{"compound": "C_B(0,0) C_B(0,1) C_B(1,0) C_B(1,1) C_N(0,-1) C_N(0,0) C_N(1,-1) C_N(1,0) defect complex in hBN at strain ε = (−0.5%, +2%)", "method": "ΔSCF with r2SCAN", "triplet energy relative to the ground state [eV]": 1.51}